Simulation summary

ZnNi2O4 [Fd-3m, no. 227] by DFT (LDA) → net magnetization 0.27 μB per atom
CoPd [R-3m], (10-10) surface, 6.2 Å film by DFT (PBE) → net magnetization 1.12 μB per atom
MnAl(110) surface [P4/mmm, no. 123], 11.6 Å thick by DFT (PBEsol) → net magnetization 1.19 μB per atom
brezinaite (Cr3S4) [C2/m], (001) surface, 5.4 Å film by DFT (PBE) → net magnetization 0.68 μB per atom